Computed values

C1b MnNiSb | revPBE | net moment 1.33 μB/atom; vs lab value: saturation moment per atom = 1.3 μB (C1b)
ordered In0.5Al0.5Sb (P3m1), under uniaxial strain of -0.75% in the [11-20] direction | PET-MAD-S 1.6 (machine-learned potential) | energy relative to the unstrained cell 0.371 meV/atom | uniaxial stress, positive in tension -0.487 GPa
FePt2Li (P4/mmm) | rSCAN (remark: not the ground state) | net moment 1.01 μB/atom
K2CaV4O12 (P4/mmm) | PBE+U | energy of formation -2.54 eV/atom
NbSnSe4, sheet | WC | calculated band gap 0.00 eV
CuPt-ordered GaAlAs2 (R3m), -4.5% uniaxial strain along [0001] | DFT (PBEsol) (remark: without LO-TO splitting) | top optical phonon 378 cm-1
BiTaF8 (Cmmm) | RPBE (remark: doubtful: it includes the strain energy of another functional's geometry) | energy of formation -2.62 eV/atom
InAlNSb (P3m1), applied [11-20]–[1-100] shear of +4.5% | CHGNet 0.3.0 (machine-learned potential) | energy relative to the unstrained cell 1.017 meV/atom | shear stress 0.359 GPa
ordered HgSe0.5Te0.5 (P3m1) | PBE+D3(BJ) (remark: doubtful) | shear modulus (Hill average) 10.52 GPa | Young's modulus (Hill average) 29.56 GPa | elastic constant C33 79.75 GPa | elastic constant C44 10.71 GPa | transverse speed of sound in a polycrystal 1.166 km/s | elastic Debye temperature 123.1 K
W3Ge2Si4 (I4/mmm), +2.25% biaxial strain in (001), no Poisson relaxation | revPBE | density of states within about 0.2 eV of the Fermi level 0.134 states/eV per atom
PtNi3TiSi (P3m1) | SevenNet-l3i5 (machine-learned potential) (remark: without LO-TO splitting) | top optical phonon 384 cm-1
Fe3Co4 (R-3m), +2.4% [11-20] uniaxial strain, lateral dimensions fixed | MEAM (force field) | energy relative to the unstrained cell 6.074 meV/atom | uniaxial stress, positive in tension 6.805 GPa